Compound  Symmetry  System  Theory  Remark  Substitution energy [eV]
TiSnS4  P2/m  Ga substituting for Sn, 1 in 4  PET-OMat-S (machine-learned potential)  doubtful: it includes the strain energy of another functional's geometry  0.39
Sc3InN4  No. 139  Pb at the In position, 1 out of 4  PET-OMat-S (machine-learned potential)  -  2.15
BiSbSeTe2  R3m  As substituting for Se, 1 in 7  rVV10  doubtful: it includes the strain energy of another functional's geometry  1.33
Ga3AlAs4  Pmm2  Zn substituting for Ga (site 2 of 2), 1 in 12  DFT (LDA)  -  0.69
Ba2TiSnO6  No. 225  Pb at the Sn position, 1 out of 4  DFT-r2SCAN  -  2.91
Nb4S3Se5  P3m1  As substituting for Se (site 5 of 5), 1 in 15  PET-OMAD-S (machine-learned potential)  doubtful: it includes the strain energy of another functional's geometry  1.45
TaNb3N4  No. 187  W at the Ta position, 1 out of 4  PET-OMat-S (machine-learned potential)  -  1.59
Sb2TeSe  P3m1  P substituting for Te (site 2 of 3), 1 in 9  PBE+D3(BJ)  doubtful  0.72
K2SnGeSb2  P3m1  In substituting for Sn (site 1 of 2), 1 in 8  r²SCAN+D3(BJ)  doubtful: it includes the strain energy of another functional's geometry  0.59
WMoSe4  P-6m2  Ta substituting for W, 1 in 4  DFT (LDA)  doubtful: it includes the strain energy of another functional's geometry  -0.59
TaWMoP3  No. 156  As at the P position (next to 3 Ta and 3 W), 1 out of 12  DFT-PBE  -  1.02
Na3OCl  No. 221  S at the Cl position, 1 out of 8  PET-OMat-S (machine-learned potential)  -  1.89
Ge2Si3  C2/m  B substituting for Si (next to 4 Ge), 1 in 18  PET-OMAD-S (machine-learned potential)  -  0.60
TiMoCo  No. 46  Pt at the Co position, 1 out of 8  DFT-PBEsol  -  -0.39
TaWS4  No. 187  Fe at the W position, 1 out of 4  PBE+D3(BJ)  -  2.59
Zr4C3N  No. 166  S at the N position, 1 out of 4  DFT-PBE  -  1.36
Y3ScCu4  Im-3m  Sr substituting for Sc, 1 in 4  r²SCAN+D3(BJ)  -  0.66
HfZrCN  R3m  Mo substituting for Hf, 1 in 7  DFT-PBEsol  -  2.56
3C-silicon carbide  No. 216  Ga at the Si position, 1 out of 16  DFT-r2SCAN  -  2.63
Bi2AlFeO6  No. 146  Cd at the Fe position, 1 out of 4  DFT-PBEsol  not the ground state  1.34
B2 TiFe  -  Ag at the Fe position, 1 out of 16  SevenNet-0 (machine-learned potential)  -  1.50
fluorite-type cobalt disilicide  No. 225  Zn at the Si position, 1 out of 16  DFT-PBE  doubtful: it includes the strain energy of another functional's geometry  1.24
2H-molybdenum diselenide  No. 194  Sb at the Mo position, biaxial ε∥ = +3% on (0001), doping level 1/8  PBE+D3(BJ)  -  4.05
SnSi2Ge3  No. 156  Sb at the Ge position (next to 4 Si), 1 out of 12  DFT-PBEsol  doubtful: it includes the strain energy of another functional's geometry  0.73